Calculated properties

At the transition-state theory on optB88-vdW//r2SCAN+rVV10 level, the reaction [C4H10O3P]H* + Hf(NMe2)4 → [C4H10O3P]Hf(NMe2)3* + HNMe2 (Hf(NMe2)4 = tetrakis(dimethylamido)hafnium) at a full inhibitor layer of butylphosphonic acid (bound by BuPO3H2 + OH* → PC4H10O3* + H2O; 3.3 per nm²) on OH-terminated amorphous HfO2 (6.7 OH nm⁻²) (supercell area 1.19 nm², p_gas = 10 Pa) (remark: not checked against measurements; from a constrained structure, not a true saddle; one patch of a glass that a learned potential made; the separated products may be too high; the top may be a constrained point on the way into the layer; with estimated vibrations) shows a lg(r_net / s⁻¹) per site, competing pathways excluded, T = 150 °C of -1.0, a lg(r_net / s⁻¹) per site, competing pathways excluded, T = 250 °C of -2.3 and a lg(r_net / s⁻¹) per site, competing pathways excluded, T = 350 °C of -3.1. At the transition-state theory on r2SCAN+rVV10 level, the reaction N-H* + MoCl5 → N-MoCl4* + HCl at a full inhibitor layer of methanesulfonic acid (bound by MeSO3H + NH2* → CH3SO3* + NH3; 3.4 per nm²), less one molecule per cell, on amorphous Si3N4 surface with 4.3 NH2 nm⁻² and 4.3 NH nm⁻² (supercell area 1.16 nm², p_gas = 10 Pa) (remark: not checked against measurements; its edge-sharing tetrahedra may be unusually reactive; one patch of a glass that a learned potential made; the slab has a lower form; with estimated vibrations) shows a log10 of the desorption rate constant of the gaseous product in s⁻¹ at 400 °C of 8.4 and a log10 γ (γ = reaction probability per collision) at 400 °C of -4.6. At the HSE06 on r2SCAN+rVV10 geometries level, a parallel bilayer of MoSe2 in AbA BcB stacking (under a vertical pressure of 2 GPa, sites lettered from the bottom, anions in capitals) (remark: not checked against measurements) shows a splitting between the two highest valence bands at K of 82 meV and a change in average atomic-site electrostatic potential from the bottom layer to the top layer of -70.2 mV. At the scalar-relativistic r2SCAN level, an isolated pair of neutral N and Mo atoms (lowest electronic state found, spin-unrestricted) shows a mean-square total spin ⟨S²⟩ at a distance of 0.15 Å of 0.75, a mean-square total spin ⟨S²⟩ at a distance of 0.2 Å of 0.75, a mean-square total spin ⟨S²⟩ at a distance of 0.25 Å of 0.75, a mean-square total spin ⟨S²⟩ at a distance of 0.3 Å of 0.75, a mean-square total spin ⟨S²⟩ at a distance of 0.35 Å of 0.75 and a mean-square total spin ⟨S²⟩ at a distance of 0.4 Å of 0.75.